Calculated properties

HSE gives an As atom (bonded to 3 As at 2.47 to 2.49 Å; 0.1 Å from the defect's centre; 8.4 Å into the In0.5Ga0.5As from the interface) at a Ga vacancy (charge +1; 8.4 Å into the In0.5Ga0.5As from the interface) in a stack of As-terminated In₀.₅Ga₀.₅As(001)/Al₂O₃ heterostructure (remark: one small model of the interface; the alloy is an ordered stand-in; atoms move off their sites) an IAO partial charge on As in the ground state of 0.13 e.